DFT results

bare RuAl(110), N atom (bonded to 3 C and Al) of intact adsorbed AlH3(NMe3), coverage 1.00 per nm²; r2SCAN ΔSCF on r2SCAN+rVV10 geometries (remark: not checked against measurements; partly dissociated, with a bond stretched by over 18%); initial-state part of the N 1s shift (relative to N bonded to 3 C and Al in gaseous AlH3(NMe3), after adding the adsorbate-free surface's work function) 0.95 eV
TiN(111) with a mixed O/OH termination (O:OH = 2:1) filling all sites of the next N layer, N atom (bonded to 2 H and 2 C) of intact adsorbed HNMe2, coverage = 1.08/nm2; r2SCAN ΔSCF on r2SCAN+rVV10 geometries (remark: not checked against measurements; an idealized termination; at best metastable, as a reacted form is lower); initial-state part of the N 1s shift (relative to N bonded to H and 2 C in gaseous HNMe2, after adding the adsorbate-free surface's work function) 2.39 eV
uncovered (111) face of CoSi2 with a terminal silicon–cobalt–silicon trilayer, N atom (bonded to 2 C and Si, and to Si of the surface; one of 2 alike) of intact adsorbed SiH(NMe2)3, coverage = 0.91/nm2; r2SCAN ΔSCF on r2SCAN+rVV10 geometries (remark: not checked against measurements; at best metastable, as a reacted form is lower); initial-state part of the N 1s shift (relative to N bonded to 2 C and Si in gaseous SiH(NMe2)3, after adding the adsorbate-free surface's work function) 4.22 eV
O-precovered Ru(0001) (0.25 ML, hcp sites, 2×2), N atom (bonded to 2 C and Hf; one of 2 alike) of intact adsorbed HfCp(NMe2)3, coverage = 0.99/nm2; r2SCAN ΔSCF on r2SCAN+rVV10 geometries (remark: not checked against measurements); initial-state part of the N 1s shift (relative to N bonded to 2 C and Hf in gaseous HfCp(NMe2)3, after adding the adsorbate-free surface's work function) 1.71 eV
uncovered (111) face of copper, N atom (bonded to 2 C and Si; one of 3 alike) of intact adsorbed SiH(NMe2)3, coverage = 1.14/nm2; r2SCAN ΔSCF on r2SCAN+rVV10 geometries (remark: not checked against measurements); initial-state part of the N 1s shift (relative to N bonded to 2 C and Si in gaseous SiH(NMe2)3, after adding the adsorbate-free surface's work function) 1.72 eV
Si(100)-(2×1), with one F on each dimer atom, N atom (in N2, which has no bond to the surface; bonded to N; one of 2 alike) of reacted N2O (split into N2 (with no bond to the surface) and O (on Si)), coverage 0.85 per nm²; r2SCAN ΔSCF on r2SCAN+rVV10 geometries (remark: not checked against measurements; other products may be lower); ΔBE_initial(N 1s) vs N bonded to N in gas-phase N2O 0.70 eV
uncovered (110) face of tungsten, N atom (in C6H17N3Si; bonded to 2 C and Si) of reacted SiH(NMe2)3 (split into C6H18N3Si (on W) and H (on W)), coverage = 0.88/nm2; r2SCAN ΔSCF on r2SCAN+rVV10 geometries (remark: not checked against measurements; other products may be lower); initial-state part of the N 1s shift (relative to N bonded to 2 C and Si in gaseous SiH(NMe2)3, after adding the adsorbate-free surface's work function) 1.58 eV